## CuNb2Te4 in C2/m
r2SCAN results
imaginary part of the interband dielectric function at 3 eV: 13
imaginary part of the interband dielectric function at 5 eV: 12

## Ca4PtAg2 in R-3m, no. 166
r2SCAN results
imaginary part of the interband dielectric function at 0.5 eV: 74
imaginary part of the interband dielectric function at 0.75 eV: 88
imaginary part of the interband dielectric function at 1 eV: 35
imaginary part of the interband dielectric function at 1.25 eV: 21
imaginary part of the interband dielectric function at 1.5 eV: 10
imaginary part of the interband dielectric function at 2 eV: 6.8

## Y3Ni3In in Cmcm
r2SCAN results
imaginary part of the interband dielectric function at 0.5 eV: 88
imaginary part of the interband dielectric function at 0.75 eV: 51
imaginary part of the interband dielectric function at 1 eV: 35
imaginary part of the interband dielectric function at 1.25 eV: 26
imaginary part of the interband dielectric function at 1.5 eV: 21
imaginary part of the interband dielectric function at 2 eV: 18

## CaAgZn11 in C2/m, no. 12
r2SCAN results
imaginary part of the interband dielectric function at 0.5 eV: 112
imaginary part of the interband dielectric function at 0.75 eV: 71
imaginary part of the interband dielectric function at 1 eV: 49
imaginary part of the interband dielectric function at 1.25 eV: 34
imaginary part of the interband dielectric function at 1.5 eV: 29
imaginary part of the interband dielectric function at 2 eV: 25

## YIrC2 in Amm2, no. 38
r2SCAN results
imaginary part of the interband dielectric function at 3 eV: 11
imaginary part of the interband dielectric function at 5 eV: 7.9

## LaMgSn2 in P4/mmm
r2SCAN results
imaginary part of the interband dielectric function at 0.5 eV: 62
imaginary part of the interband dielectric function at 0.75 eV: 46
imaginary part of the interband dielectric function at 1 eV: 29
imaginary part of the interband dielectric function at 1.25 eV: 22
imaginary part of the interband dielectric function at 1.5 eV: 16
imaginary part of the interband dielectric function at 2 eV: 13

## Ti4AgGaC2 in P63/mmc
r2SCAN results
imaginary part of the interband dielectric function at 0.5 eV: 48
imaginary part of the interband dielectric function at 0.75 eV: 57
imaginary part of the interband dielectric function at 1 eV: 35
imaginary part of the interband dielectric function at 1.25 eV: 24
imaginary part of the interband dielectric function at 1.5 eV: 17
imaginary part of the interband dielectric function at 2 eV: 13

## Mg2Ni3In2 in R3m
r2SCAN results
imaginary part of the interband dielectric function at 3 eV: 12
imaginary part of the interband dielectric function at 5 eV: 5.8

## Ca2Pd4AgAs3 in P-4m2, no. 115
r2SCAN results
imaginary part of the interband dielectric function at 3 eV: 8.2
imaginary part of the interband dielectric function at 5 eV: 5.5

## LaMg8Sb6 in R-3, no. 148
r2SCAN+rVV10 results
imaginary part of the interband dielectric function at 3 eV: 23
imaginary part of the interband dielectric function at 5 eV: 9.2

## MoRu3 in Imm2
r2SCAN results
imaginary part of the interband dielectric function at 3 eV: 33
imaginary part of the interband dielectric function at 5 eV: 13

## Y3Mg2Au3Zn in Amm2, no. 38
r2SCAN results
imaginary part of the interband dielectric function at 0.5 eV: 72
imaginary part of the interband dielectric function at 0.75 eV: 48
imaginary part of the interband dielectric function at 1 eV: 29
imaginary part of the interband dielectric function at 1.25 eV: 23
imaginary part of the interband dielectric function at 1.5 eV: 17
imaginary part of the interband dielectric function at 2 eV: 20

## Ca2MgPd4Ga3 in P-4m2
r2SCAN results
imaginary part of the interband dielectric function at 3 eV: 5.5
imaginary part of the interband dielectric function at 5 eV: 4.9

## RhPdAuSn in Pmmm, no. 47
r2SCAN results
imaginary part of the interband dielectric function at 0.5 eV: 76
imaginary part of the interband dielectric function at 0.75 eV: 74
imaginary part of the interband dielectric function at 1 eV: 43
imaginary part of the interband dielectric function at 1.25 eV: 38
imaginary part of the interband dielectric function at 1.5 eV: 31
imaginary part of the interband dielectric function at 2 eV: 20

## ScBi2 in I4/mmm, no. 139
r2SCAN+rVV10 results
imaginary part of the interband dielectric function at 3 eV: 11
imaginary part of the interband dielectric function at 5 eV: 7.5

## TlCd3O4 in Pmn2_1, no. 31
r2SCAN results
imaginary part of the interband dielectric function at 3 eV: 3.4
imaginary part of the interband dielectric function at 5 eV: 2.5